First-principles data

Ni2GeP (Pnma, orthorhombic) | DFT-r2SCAN | mean net atomic charge of Ni from Bader analysis: 0.02 e | mean net atomic charge of Ge from Bader analysis: 0.22 e | mean net atomic charge of P from Bader analysis: -0.25 e
Na2CeSbS4 (P2/m, monoclinic) | DFT-r2SCAN | net magnetization: 0.00 μ_B/atom